the reaction Ir(acac)* → Ir* + acac* on Si-terminated IrSi(011) (axes b < a < c) (acac: acetylacetonate) was studied in optB88-vdW//rev-vdW-DF2 (remark: the same calculation in rev-vdW-DF2 missed its lab check; the barrier may be too low, as DFT didn't follow the whole path), where its forward barrier Ea,fwd, referenced to the adsorbed reactant equals 0.78 eV.
MoO2(NH3)Cl(ad) → MoO2(NH3)(ad) + Cl(ad) on β-Mo2N(001) (Mo/N-terminated) was studied in rev-vdW-DF2 (remark: this method missed its lab check; the barrier may be too low, as DFT didn't follow the whole path), where its forward barrier Ea,fwd, referenced to the adsorbed reactant equals 0.45 eV.